At the r2SCAN+rVV10 level, BaSnSiSe4 [P21/m] (remark: has imaginary modes; without LO-TO splitting) shows a top zone-centre optical mode of 434 1/cm.
At the DFT-r2SCAN level, Cu1 Mg6 O8 Zn1 [P4/mmm, #123] (remark: has imaginary modes; without LO-TO splitting) shows a top zone-centre optical mode of 617 1/cm.